Simulation summary

Q: What does PBE give for MgCuP (space group P63/mmc)?
A: The electronic DOS in a window of about ±0.2 eV centered on the Fermi energy is 0.115 states/eV per atom.

Q: What does LDA give for Pd?
A: The electronic DOS in a window of about ±0.2 eV centered on the Fermi energy is 2.139 states/eV per atom, the average Fermi velocity is 2.978 10⁵ m/s, the direction-averaged Drude plasma frequency is 7.472 eV and the ρ0λ averaged over transport directions is 4.055 10⁻¹⁶ Ω m².
In experiments on it, the plasma energy is 6.5 eV (crystalline, Drude fit).

Task: estimate the r2SCAN result for tetragonal CaRh2Ge2 (space group #139).
Answer: electronic DOS in a window of about ±0.2 eV centered on the Fermi energy 0.287 states/eV per atom

Q: What does PBEsol give for AlB2-type YB2 (space group #191)?
A: The electronic DOS in a window of about ±0.2 eV centered on the Fermi energy is 0.330 states/eV per atom, the average Fermi velocity is 6.015 10⁵ m/s, the direction-averaged Drude plasma frequency is 5.274 eV, the free-carrier plasma energy in the ab plane is 5.503 eV, the ħω_p,c is 4.782 eV and the ρ0λ averaged over transport directions is 11.19 10⁻¹⁶ Ω m².